| crystal | case | theory | remark | result |
|---|---|---|---|---|
| Mn at the coherent Ir(111)/Ru(0001) interface | area per solute 0.77 nm², surface cell ratio 1:1, relative rotation 0°, residual Ru strain 0.5% / 0.5% | r2SCAN | not checked against measurements; an idealized interface, with no sites tried inside the Ru; the conductor would break within itself first | energy change on moving the solute from a substitutional site in bulk iridium to the ruthenium fracture surface (negative if bound) 0.82 eV |
| Zn at a Σ = 5 (001) twist boundary in fcc Ir | 1 solute atom per 0.74 nm² | r2SCAN | not checked against measurements | free-surface segregation energy, ΔE_seg^FS, relative to substitutional solute in bulk Ir, with the solute where cleavage leaves it (negative = segregation favored) -0.83 eV |
| zirconium at the coincidence-lattice interface of iridium (111) with the oxygen-terminated (0001) face of α-quartz SiO2 | interfacial solute density of one atom per 0.83 nm², 13:4 surface cells in coincidence at 13.9°, SiO2 side strained by -0.4% and -0.4% | r2SCAN | not checked against measurements; an idealized interface, with no sites tried inside the SiO2; the partner has distorted; may depend strongly on the coverage; the fracture surfaces are metastable; the bare oxygen-rich face may have a lower form | solute free-surface segregation energy, Ir fracture surface vs bulk Ir substitutional site (negative if favourable) -0.76 eV |
| Si at the coincidence interface of Ir(111) with Ti(0001) | one solute atom per 1.02 nm², matched at 16:13 surface cells, rotated by 13.9°, Ti strained by 2.7% and 2.7% | r2SCAN | not checked against measurements; an idealized interface, with no sites tried inside the Ti; the interface's composition is only metastable; a lower structure may exist; the conductor would break within itself first | energy change on moving the solute from a substitutional site in bulk iridium to the titanium fracture surface (negative if bound) 0.10 eV |